{"compound": "Ir3Ge", "space_group": "No. 140", "system": "(101) surface, 8.8 Å thick film", "method": "optB86b-vdW", "remark": "doubtful: it includes the strain energy of another functional's geometry", "E_surf [J/m2]": 2.27}
{"compound": "WSe6ICl6", "space_group": "No. 2", "system": "neutral chlorine-on-selenium antisite defect (Cl_Se) (site 3 of 3), 28-atom host supercell", "method": "rMS-RPBEl", "electronic DOS in a window of about ±0.4 eV centered on the Fermi energy [states/eV per atom]": 0.551}
{"compound": "AgS2", "space_group": "No. 13", "system": "neutral interstitial oxygen (O_i), S-rich case, periodic cell with 24 atoms", "method": "DFT-LDA", "remark": "doubtful: it includes the strain energy of another functional's geometry", "E_f [eV]": -1.44}
{"compound": "TiFeIrGa", "space_group": "No. 216", "system": "platinum at the iridium position (Pt_Ir), 1 in every 8 substituted", "method": "DFT-LDA", "remark": "doubtful", "total spin magnetic moment of the cell [μ_B]": 0.367, "max. atomic spin moment m_s [μ_B]": 0.088}
{"compound": "Ba2SrAl2As4", "space_group": "No. 12", "system": "(010) surface, 4.2 Å thick film", "method": "r2SCAN meta-GGA", "electron affinity [eV]": 1.83}
{"compound": "LaCu2F6", "space_group": "No. 12", "system": "(110) surface, 7.4 Å thick film", "method": "HISS", "remark": "doubtful: this k-mesh is coarse for a metal", "electron affinity [eV]": 4.91}
{"compound": "Bi2Sb4SeTe8", "space_group": "Cm", "method": "HSE06+D3", "cell parameter a [angstrom]": 22.22, "unit cell dimension b [angstrom]": 4.275, "lattice constant c [angstrom]": 11.40, "D_calc [g/cm^3]": 6.831, "⟨d_NN⟩ [angstrom]": 2.972, "conventional unit cell angle β [degrees]": 115.8}
{"compound": "Nb8Rh", "space_group": "I4/mmm", "system": "(110) surface, 20.5 Å film", "method": "r2SCAN+rVV10", "WF [eV]": 4.67}
{"compound": "ZnCdHgS3", "space_group": "No. 9", "method": "PET-OMat-S (machine-learned potential)", "bulk modulus K [GPa]": 57}
{"compound": "Pd6Au5Al", "space_group": "Immm", "system": "(001) surface, 6.2 Å film", "method": "GGA-PBEsol", "WF [eV]": 5.30}
{"compound": "Hf5Zr3C8", "space_group": "No. 156", "system": "neutral carbon vacancy defect (v_C) (site 8 of 8), 48-atom supercell, referenced to the pure elements", "method": "r2SCAN meta-GGA", "E_f [eV]": 1.05}
{"compound": "TiNbAlC", "space_group": "P-3m1", "system": "neutral Ti interstitial, 32-atom cell", "method": "r2SCAN meta-GGA", "max. displacement of host atoms [angstrom]": 2.527}